First-principles data

Calculations on a C atom (in C12H15Hf; bonded to H, 2 C and Hf; one of 8 alike) of the adsorbed product of the step O-Hf(MeCp)2(OMe)* → O-HfH(MeCp)2* + H2C=O (earlier: Hf(MeCp)2Me(OMe) binds at O-H and loses Me as CH4) on α-cristobalite SiO2(101) with 4.9 single silanols per nm² (coverage 0.61 per nm²) with r²SCAN ΔSCF on r²SCAN+rVV10 geometries (remark: not checked against measurements; the product may have lower forms) yield a core-level C 1s binding-energy shift (relative to C bonded to H, 2 C and Hf in gaseous Hf(MeCp)2Me(OMe), a mean over 4 such atoms) of 0.44 eV, an initial-state part of the C 1s shift (relative to C bonded to H, 2 C and Hf in gaseous Hf(MeCp)2Me(OMe), a mean over 4 such atoms) of 0.93 eV and a final-state (screening) part of the C 1s shift (relative to C bonded to H, 2 C and Hf in gaseous Hf(MeCp)2Me(OMe), a mean over 4 such atoms) of -0.49 eV.
With GGA-PBEsol, we obtain for perovskite SrHfO3:Bi,Na (1 Bi_Sr + 1 Na_Sr per 8 f.u.) (lowest-energy configuration found, zero stress, space group P1, pseudocubic axes with a ≤ b ≤ c) (remark: the same calculation in r2SCAN+rVV10 missed its lab check; functionals give different space groups; the cell is polar, so this may be a frozen ferroelectric's response) a soft-mode frequency (E ∥ a) of 27 1/cm, a b-axis soft-mode frequency of 47 1/cm, a soft-mode wavenumber along c of 27 1/cm, a fractional soft-mode contribution to ε_ion along a of 0.34, a ratio of the soft-mode dielectric strength to the ionic permittivity along b of 0.21 and a fraction of the c-axis ionic permittivity due to the soft mode of 0.63.
Calculations on an O atom (bonded to 3 Al at 1.70 to 1.95 Å; 3.8 Å from the defect's centre; 2.8 Å into the amorphous Al2O3 from the interface) at interstitial H (charge -1; 0.9 Å into the Si from the interface) in a stack of Al2O3 film on the Si(001) substrate with HSE06 hybrid DFT (remark: one small model of the interface) yield a ground-state intrinsic atomic orbital (IAO) charge on the oxygen atom of -0.95 e.
With r2SCAN meta-GGA, we obtain for Cl on O's site next to interstitial H in monoclinic ZrO2 (P21/c) (charge -1, at a 3-fold site of O, C1 symmetry, local vibrational mode: the highest of 3) a harmonic frequency shift on replacing the defect's hydrogen with deuterium of -440.7 1/cm and a harmonic isotopic frequency ratio ω_H/ωD (D substituted for the H atom of the defect) of 1.400.